polar orthorhombic (Pca21) ZrO2 with Ti on 12.5% of the cation sites, (001) film at -2% biaxial strain, one quasi-random Zr28Ti4O64 cell, single domain, axis 1 the long one and 3 along the polarization as counted from fluorite; DFT (PBEsol) (remark: not checked against measurements); elastic stiffness C44 80 GPa; elastic stiffness C55 89 GPa; elastic stiffness C66 135 GPa
mono-F-terminated Si(111), one F per top-layer Si, etch step F2(g) → F (on a further Si) + F (on its neighbour Si and a further Si), with the surface's Si-Si parted (the first reaction of F2 near the Si-Si back bond of (*Si)3SiF), 1.15 nm² supercell; transition-state theory on rev-vdW-DF2//r2SCAN+rVV10 (remark: r2SCAN+rVV10 missed its lab check on barriers; another bond may react more easily); log10(rate/s⁻¹) per free site, from the gas at 1 Torr and 25 °C 0.2; log10(rate/s⁻¹) per free site, from the gas at 1 Torr and 250 °C 1.5; log10(rate/s⁻¹) per free site, from the gas at 1 Torr and 600 °C 2.4
NH₂/H-terminated AlN(10-10) (one NH₂ on each surface Al, one H on each surface N), band of the symmetric N-H stretch of weakly hydrogen-bonded NH2 bonded to Al (one mode per cell) at the reacting site after the step N-H* + Hf(NMe2)4 → N-Hf(NMe2)3* + HNMe2, 0.9 nm² surface cell; r2SCAN+rVV10 (remark: the product may have lower forms); average interatomic distance in the bonds that stretch 1.013 Å; hydrogen-bonding distance r(H···N) 2.47 Å
CH(ads) → C(ads) + H(ads) over Si-terminated NbSi₂ (10-12); rev-vdW-DF2 (remark: this method missed its lab check); activation energy (Ea) relative to the adsorbed reactant state 1.52 eV
gaseous WF5(NCO), name: pentafluoro(isocyanato)tungsten; B2GP-PLYP-D3(BJ)//ωB97X-D3(BJ) (remark: not checked against measurements); ionisation energy (vertical) 12.47 eV; adiabatic ionisation energy 11.43 eV; vertical electron affinity 2.77 eV; adiabatic electron affinity (EA_a) 3.21 eV; anion VDE 3.69 eV
non-crystalline In-Zn oxide of metal composition In:Zn = 1:2, Zn atom (bonded to 4 O; 2.52 Å from the defect) (the higher in coupling of 2 such) at interstitial H (charge -1; as a hydroxyl; nearest metals Zn at 2.5 Å, Zn at 2.5 Å, In at 2.5 Å, Zn at 2.6 Å and Zn at 2.8 Å); HSE06 on r2SCAN geometries (remark: such values missed their lab check; a learned potential made the glass; metals trap two of the electrons, and in HSE06 such forms are almost never as stable as charge +1; the sign means little, as η is near 1); ⁶⁷Zn quadrupole coupling C_Q (eQV_zz/h) 13.6 MHz
the gas-phase dissociative electron attachment e⁻ + Ni(NH2)2 → Ni(NH2) + NH2⁻; PBE0-D3(BJ)//ωB97X-D3(BJ) (remark: not checked against measurements); thermochemical onset at 0 K 2.79 eV
Au_6 cluster on the clean wurtzite ZnO(10-10) surface, lowest-energy geometry found, no chemical reaction with the support; r2SCAN+rVV10 (remark: this method missed its lab check; a larger cell may hold a lower, longer shape); Eb/n relative to isolated adatoms (positive = attractive) 1.11 eV; detachment energy of one atom to an isolated adatom 1.75 eV; formation energy per metal atom (reference: bulk metal) 0.94 eV; average binding energy per atom of the supported cluster, free-atom reference (positive = bound) 2.87 eV; E_frag (4 + 2 atoms, fragments adsorbed) 0.77 eV; E_frag (3 + 3 atoms, fragments adsorbed) 2.09 eV
low-density amorphous InGaZnO₄ (4.75 g/cm³), O atom (bonded to 1 In, 1 Ga and 1 Zn at 1.84 to 2.14 Å), quenched structure 1, no defects; HSE06 on r2SCAN geometries (remark: such values missed their lab check; a learned potential made the glass); ¹⁷O C_Q 4.22 MHz
gaseous AgCl(N2), name: chloro(dinitrogen)silver; B2GP-PLYP-D3(BJ)//ωB97X-D3(BJ) (remark: not checked against measurements); ionisation energy (vertical) 9.78 eV; adiabatic ionisation energy 9.72 eV; AEA to a weakly bound anionic complex of fragments 1.02 eV; anion vertical detachment energy (anion consists of loosely bound fragments) 1.69 eV
amorphous HfO₂ with 6.7 OH/nm², trichloro(cyclopentadienyl)hafnium adsorbed, surface cell area 1.19 nm²; transition-state theory on optB88-vdW//r2SCAN+rVV10 (remark: not checked against measurements; one patch of a glass that a learned potential made); Arrhenius parameter Ea of molecular desorption at 250 °C 2.07 eV; log10(k_des/s⁻¹) for molecular desorption at 150 °C -5.5; log10(k_des/s⁻¹) for molecular desorption at 250 °C -0.7; log10(k_des/s⁻¹) for molecular desorption at 350 °C 2.4; log10(k_des/s⁻¹) for molecular desorption at 450 °C 4.7
α-cristobalite SiO₂(101) slab with a surface F density of 4.9 atoms/nm², N atom (bonded to H and 2 C, and to Si of the surface) of intact adsorbed HNMe2, surface coverage 0.61 nm⁻²; HSE06 ΔSCF on r2SCAN+rVV10 geometries (remark: its lab check passed, but had no case like this); nitrogen 1s ionisation energy referred to the adsorbate-free surface's vacuum level after calibration against a single measured line 407.06 eV
bare (0001)-oriented β-Si₃N₄ surface, band of the N-C stretch of CH3 bonded to N (mixed with the rock of CH3 bonded to C; the higher in wavenumber of 2 such; one mode per cell) at the reacting site after the step Hf(NEtMe)4 → Hf(NEtMe)3* + NEtMe*, 1.5 nm² surface cell; r2SCAN+rVV10 (remark: such values missed their lab check in r2SCAN+rVV10; the product may have lower forms); harmonic vibrational wavenumber ν̃ 1035 1/cm; harmonic wavenumber after deuteration (H → D) 866 1/cm
Mo in place of one Al atom 2.7 Å below the Al-terminated γ-TiAl(110) surface, indices of the four-atom cell; rev-vdW-DF2 (remark: this method missed its lab check on pure metals); substitutional energy of Mo at the Al site (μ_Mo and μ_Al from the pure solids) 0.80 eV; E_seg (vs. equivalent site 5.5 Å deep, negative when this site is preferred) 0.10 eV
gaseous SeCl(NH2), name: amidochloroselenium; ωB97M-V//ωB97X-D3(BJ) (remark: not checked against measurements; spin-contaminated); anion vertical detachment energy (anion consists of loosely bound fragments) 4.34 eV
tetragonal (P42/nmc) ZrO2 with Sr on 3.12% of the cation sites and compensating vacancies on 1.56% of the O sites, clamped to the polar phase's (001) plane at 0% biaxial strain, in its own lowest orientation, one quasi-random Zr31SrO63 cell; r2SCAN+rVV10; average QTAIM atomic charge of Sr 1.59 e; average QTAIM atomic charge of Zr 2.69 e; average QTAIM atomic charge of O -1.35 e
gas-phase reaction Sc(SH)3 → Sc(SH)2 + SH; a collision-limit estimate on ωB97M(2)//PBE0-D3(BJ) (remark: not checked against measurements); log₁₀ of the upper-bound high-pressure-limit rate coefficient in s⁻¹ at 200 °C -24.4; log₁₀ of the upper-bound high-pressure-limit rate coefficient in s⁻¹ at 300 °C -17.0; log₁₀ of the upper-bound high-pressure-limit rate coefficient in s⁻¹ at 400 °C -11.9
Sn-doped polar orthorhombic (Pca2_1) ZrO₂ with Sn on 6.25% of the cation sites and uncompensated vacancies on 1.56% of the O sites, unstressed, a single quasi-random Zr₃₀Sn₂O₆₃ supercell, uniform P reversal in which polar and spacer layers trade places; r2SCAN+rVV10 (remark: this method missed its lab check; real films switch at far lower fields); intrinsic coercive field from the maximum slope of the switching path, forward 8.5 MV/cm; intrinsic switching field from the maximum slope of the energy path, backward 6.8 MV/cm
rocksalt SrO/BaO (111) superlattice, space group P-3m1, 2 then 1 cation planes repeated, stress-free, pseudocubic axes c ≥ b ≥ a; PBEsol on r2SCAN+rVV10 geometries (remark: not checked against measurements); average Born effective charge of O along the a axis -2.56 e; ⟨Z*bb⟩ of O -2.56 e; avg. O Born effective charge (BEC, cc component) -2.56 e
a-InGaZnO (In:Ga:Zn = 10:1:1), In atom (bonded to 6 O; 3.64 Å from the defect) at interstitial H (charge -1; as H on metal; nearest metals In at 1.9 Å, In at 2.2 Å, In at 2.6 Å, In at 3.2 Å and In at 3.3 Å); LAK on r2SCAN geometries (remark: such values missed their lab check, which had only other elements; a learned potential made the glass; usually not the lowest form at this charge); ¹¹⁵In C_Q 276 MHz
monoclinic ZrO2 (P21/c), In on Zr's site, charge -1, no free-carrier scattering, 1e20 defects/cm³, averaged over directions; r2SCAN + T-matrix and Boltzmann transport (remark: this method missed its lab check on dopants that give free carriers; the host's anharmonic force constants fit less well than usual); lattice thermal conductivity at room temperature with defect scattering from the mass difference only 10.7 W m⁻¹ K⁻¹
the reaction CH3C* → CH2C* + H* on Ni(111); r2SCAN+rVV10//rev-vdW-DF2 (remark: the same calculation in rev-vdW-DF2 missed its lab check); activation energy (Ea) relative to the adsorbed reactant state 0.85 eV
amorphous Al2O3 on monolayer MoS2, S atom (bonded to 3 Mo at 2.38 to 2.40 Å; 3.2 Å from the defect's centre; 1.5 Å into the monolayer MoS2 from the interface) at an O dangling bond (backed by one Al) (charge -1; 1.3 Å into the amorphous Al2O3 from the interface) in a stack; HSE06 ΔSCF on HSE06+D3(BJ) geometries (remark: atoms' shifts narrowly missed their lab check; one small model of the interface); core-level S 2p binding-energy shift (relative to the mean line inside the monolayer MoS2 without the defect) -0.07 eV
charge-compensated Y/Si co-doped polar orthorhombic HfO₂ (Pca2_1) with Y on 12.5% and Si on 6.25% of cation sites and vacancies on 3.12% of O sites, σ = 0, Hf₂₆Y₄Si₂O₆₂ SQS (one configuration), homogeneous P reversal through Pbcm, O anions traversing the metal planes; DFT (LDA) (remark: the same calculation in r2SCAN+rVV10 missed its lab check; the polar phase is strongly distorted; real films switch at far lower fields); intrinsic coercive field from the maximum slope of the switching path, forward 20.9 MV/cm; intrinsic switching field from the maximum slope of the energy path, backward 27.7 MV/cm